Simulation summary

HSE06 on r2SCAN geometries gives an O atom (bonded to 2 Ga and 1 Zn; 3.84 Å from the defect) at an O vacancy (charge +2; the missing O was bonded to 1 In, 2 Ga and 1 Zn; nearest metals Ga at 2.2 Å, Ga at 2.2 Å, In at 2.3 Å, Zn at 2.7 Å and In at 3.3 Å) in amorphous InGaZnO4 (remark: such values missed their lab check; a learned potential made the glass) a nuclear quadrupole coupling constant C_Q of ¹⁷O of 5.78 MHz.